DFT results

crystal & space group & system & functional & mean nearest-neighbour distance [Å] & vertical distance between the film's topmost and bottommost nuclei [Å] & minimum distance between any two atoms [Å] \\
\hline
trirutile ZnTa₂O₆(001) surface & - & 13.7 Å thick layer & HSE06 & 1.913 & 13.31 & 1.853 \\
Zr₃CoBi(010) surface & P2₁/m, #11 & 7.9 Å thick layer & r²SCAN & 2.548 & 6.395 & 2.219 \\